Computed values

atomic H on CH₃-precovered Ir(211) (8.2 CH₃/nm²) (1.09 nm² cell) was studied in RPBE//rev-vdW-DF2 (remark: the same calculation in rev-vdW-DF2 missed its lab check on clean surfaces), where its formation energy with H₂(g) as the reference state equals -0.21 eV and its shift in adsorption energy vs. the clean surface (positive if weaker) equals 0.44 eV.

Within PBE0-D3(BJ)/SMD//B3LYP-D4, the oxidation of the Al–As bond in the AlAs cluster model Al(OH)₂(H₂O)-AsH₂ by H₂O₂ in aqueous solution (3 further explicit waters, etchant at 1 mol/L, multistep oxidation) (remark: this method missed its lab check; the metal has fewer neighbors than in many solids, so may react far more easily than its film; the metal may hold too few waters; ωB97M-V's barriers on metals are below measured ones) is found to have a Gibbs energy of activation at 25 °C taken as the largest increase from the reactants or any preceding minimum of 49.5 kJ/mol and a log10 of the Eyring rate constant per bond (s⁻¹) at 25 °C and 1 M etchant of 4.1.

polar orthorhombic (Pca21) Hf0.5Zr0.5O2 with Gd on 6.25% of the cation sites, Si on 3.12% of the cation sites and compensating vacancies on 1.56% of the O sites (stress-free, one quasi-random Zr15Hf14Gd2SiO63 cell) was studied in r2SCAN meta-GGA, where its tr(ε^S)/3 (static, relative) equals 25.0, its εaa(0) at fixed strain, a being the long axis equals 20.9, its constant-strain static dielectric constant, b-axis component equals 26.6 and its εcc(0) at fixed strain, c being the polar axis equals 27.5.

a short-circuited Mo(110)/ZrO₂(001)/Mo(110) capacitor with a polar Pca2_1 film (8 cation planes thick, bcc Mo strained to fit the film, abrupt single-domain model, polarization counted from cubic fluorite, with 1/2 O removed and 1/2 N added for each outermost cation at its top interface, polarized toward the top interface, planes counted from the interface that the polarization points away from) was studied in r²SCAN+rVV10 (remark: not checked against measurements), where its mean net Bader charge on the cations of cation layer 7 equals 2.66 e and its mean net Bader charge on the cations of cation layer 8 equals 2.26 e.